Calculated properties

* YScTe (space group P4/nmm, no. 129), (100) slab, 6.3 Å slab: PET-OMat-S (machine-learned potential) surface energy 0.8 J m-2
* tetragonal double perovskite Cs2AgAuCl6, (100) slab, 3.6 Å slab: LDA (remark: doubtful: it includes the strain energy of another functional's geometry) surface energy 0.3 J m-2